DFT results

Within r2SCAN+rVV10, the band of the C-C stretch of CH bonded to two C and Ru (mixed with the bend of CH bonded to two C and Ru; the 2nd highest in wavenumber of 3 such; one mode per cell) at the reacting site after the step Si-H* + Ru(EtCp)(dmpd) → Si-Ru(EtCp)* + Hdmpd (dmpd = 2,4-dimethylpentadienyl) on Si(100)-(2×1), with one H on each dimer atom (1.2 nm² cell) (remark: not checked against measurements; the product may have lower forms) is found to have an IIR per cell (E ⊥ surface) of 0.3 km/mol.

Within r2SCAN+rVV10, W2 cluster adsorbed on clean InP(110) (lowest-energy structure found, surface reactions included) (remark: an atom lies within the surface; the lowest form lies wholly beneath the top layer; it reacts with the surface, and a lower structure may well be missing) is found to have a d_min(W-W) in the cluster of 2.44 Å and a Bader charge transfer from the cluster to the support (positive when the cluster loses electrons) of 1.66 e.

Within r²SCAN, a Zn atom (bonded to 4 O; 3.68 Å from the defect) at two interstitial H from a split H2 (charge 0; as one H on metal and a hydroxyl; the metals nearest to either H are Zn at 1.8 Å, In at 2.0 Å, Zn at 2.5 Å, In at 2.6 Å and In at 2.6 Å) in a-In-Zn-O (cation ratio In:Zn = 2:1) (remark: not checked against measurements; a learned potential made the glass; with the core hole its sign may differ) is found to have a Zn 1s BE shift (initial state only) vs. mean Zn BE of the defect-free film of 0.07 eV and an initial-state Zn 1s core-level binding energy shift relative to the same atom in the defect-free structure of 0.23 eV.

Within HSE, the (F_O–Sr_La) defect complex in hexagonal lanthana (P-3m1, no. 164) (charge +1, spin 1/2, on the O site with 6 La at a mean 2.73 Å, about C1 symmetry, nucleus: Sr with 6 O at 2.38 to 2.83 Å and 1 F at 2.82 Å, part of the defect, 2.83 Å from the atom with the most spin) (remark: a lower, rearranged state exists; the isotropic part lacks core polarization) is found to have a principal HFCC A(⁸⁷Sr), smallest in magnitude of 2.50 MHz, a strontium-87 hyperfine tensor eigenvalue with the middle absolute value of 4.66 MHz and a strontium-87 hyperfine tensor eigenvalue with the largest absolute value of 4.78 MHz.

the reaction HfH(cyclo[CCHCHCHCH])Cl* → Hf(cyclo[CCHCHCHCH])Cl* + H* on Hf/N-terminated HfN(100) was studied in rev-vdW-DF2 (remark: this method missed its lab check), where its intrinsic activation energy of the surface step, from the adsorbed reactant equals 1.12 eV.

Within r2SCAN ΔSCF on r2SCAN+rVV10 geometries, a surface Hf atom (bonded to 6 O, and to Cl of the adsorbate; 1.5 Å below the adsorbate-free surface's top heavy atom; one of 2 alike) beside reacted SiMeCl3 (split into CH3Cl2Si (on Hf and O) and Cl (on Hf)) on OH-terminated m-HfO2(-111) (terminal OH: 2.3 nm⁻², bridging OH: 2.3 nm⁻²) (0.76 nm⁻² coverage) (remark: its lab check passed, but had no case like this; other products may be lower; less sure for a transition metal in a compound) is found to have a Hf 4f7/2 CLS relative to the substrate component of 0.09 eV, an initial-state contribution to the Hf 4f7/2 core-level shift relative to the substrate peak of 0.00 eV and a Hf 4f7/2 core-level shift from the substrate line (final-state part only) of 0.09 eV.

the gas-phase abstraction W(CH3)6 + CH3 → W(CH2)(CH3)5 + CH4 was studied in ωB97M-V//ωB97X-D3(BJ), where its Eckart tunneling correction factor for the highest transition state at 100 °C equals 5.4, its Eckart tunneling correction factor for the highest transition state at 200 °C equals 2.7, its Eckart tunneling correction factor for the highest transition state at 300 °C equals 2 and its Eckart tunneling correction factor for the highest transition state at 400 °C equals 1.6.

Within PBEsol (partly with r2SCAN force constants) + T-matrix and Boltzmann transport, O on Sb's site in zinc-blende GaSb (F-43m) (charge -1, O relaxed off the site, no free-carrier scattering, 1e20 defects/cm³) (remark: the same calculation in r2SCAN missed its lab check on dopants that give free carriers; the defect's scattering is probably a little low; from a small supercell, whose images affect the defect strongly; the host's gap nearly or wholly closes in this functional; sensitive to a small gap between the defect's levels) is found to have a LTC at 300 K with the defect modelled solely by changes in interatomic force constants of 9.22 W/m·K.